Computed values

At the rev-vdW-DF2 level, the band of the Mo-O stretch of O bonded to Mo (mixed with the Si-O stretch of O bonded to Mo and Si; the lower in wavenumber of 2 such; one mode per cell) at the reacting site after the step O-MoOCl3* + H → O-MoOCl2* + HCl (earlier: MoOCl4 binds at O-H and loses Cl as HCl) on α-cristobalite SiO2(101) with a single-silanol density of 4.9 nm⁻² (A_cell = 1.6 nm²) (remark: the product may have lower forms) shows an average length of the stretching bonds of 1.672 Å.